First-principles data

formula & space group & system & theory & result \\
\hline
4H-SiC & P63mc & Al on Si's site next to B on C's site, 4H polytype, charge -1, spin 1/2, on the hexagonal site of Si and the quasi-cubic site of C, about Cs symmetry, nucleus: C with 4 Si at 1.88 to 1.90 Å, 2.99 Å from the atom with the most spin & HSE06 & carbon-13 contact hyperfine coupling 14.8 MHz; dipolar part of the ¹³C hyperfine interaction, (A∥ − A_iso)/2 3.94 MHz; spin-up minus spin-down electron count in the atom's Voronoi cell 0.037 electrons; spin-up minus spin-down s occupation in the atom's PAW sphere 0.003 electrons; p-projected spin magnetization within the atom's PAW sphere 0.021 electrons \\
diamond (C) & - & Mg_C-Al_C, charge 0, spin 1/2, about Cs symmetry, nucleus: C with 4 C at 1.53 to 1.55 Å, 2.43 Å from the atom with the most spin, mean of 4 alike & PBEsol on HSE06 geometries & carbon-13 contact hyperfine coupling 8.34 MHz; dipolar part of the ¹³C hyperfine interaction, (A∥ − A_iso)/2 2.73 MHz; spin-up minus spin-down electron count in the atom's Voronoi cell 0.019 electrons \\